DFT results

We ran r²SCAN on a (111)-oriented surface of MnP-type nickel monogermanide (no spin) and found that its electron work function is 4.66 eV. We ran GGA-PBEsol on a (01-15)-oriented surface of InPt<sub>3</sub>Ca<sub>2</sub> in R-3m, #166 and found that its electron work function is 3.75 eV. We ran r²SCAN on a (112)-oriented surface of Ir<sub>2</sub>OsNi<sub>2</sub> in C2/m, #12 (no spin) and found that its electron work function is 5.43 eV. We ran r²SCAN on a (112)-oriented surface of V<sub>2</sub>Ti<sub>3</sub>AlN<sub>3</sub> in P4/mmm, #123 and found that its electron work function is 3.35 eV.